With HISS, we obtain for O vacancy in the vicinity of the a-InGaZnO$_{4}$/a-Al$_{2}$O$_{3}$ interface (site in the amorphous InGaZnO$_{4}$ film, 0.7 Å off interface 2, bonds to 1 aluminum, 1 gallium and 1 indium) (remark: one site in one model; one charge is only metastable; the glass itself may hold the carrier; not converged with the cell's size; a lower structure may be missing; the same calculation in HSE06 missed its lab check) a thermodynamic transition level ε(+2/0) relative to the valence band maximum of amorphous InGaZnO$_{4}$ of 3.62 eV.
Calculations on the NH-decorated oxygen vacancy close to the a-SiO$_{2}$/a-InGaZnO$_{4}$ interface in model 2 (at a depth of 0.5 Å in amorphous InGaZnO$_{4}$ from interface 1) with TASK (remark: one site in one model; one charge is only metastable; the passivant doesn't stay bonded at the defect; includes a wider rearrangement of the stack; an unsure charge correction; the same calculation in HSE06 missed its lab check) yield a thermodynamic transition level ε(+4/+3) relative to the valence band maximum of amorphous InGaZnO$_{4}$ of -1.04 eV.